DFT results

compound, symmetry, system, method, remark, core-level S 2p binding-energy shift (relative to the perfect crystal) [eV], initial-state part of the S 2p shift (relative to the perfect crystal) [eV], final-state (screening) part of the S 2p shift (relative to the perfect crystal) [eV]
2H-MoS2, P63/mmc, "Se on S's site next to a vacancy of S, 2H polytype, at the measured lattice, charge 0, atom: S with 3 Mo at 2.36 to 2.37 Å, 3.2 Å from the defect", r2SCAN ΔSCF, "such values missed their lab check, which had only other elements", -0.07, -0.12, 0.05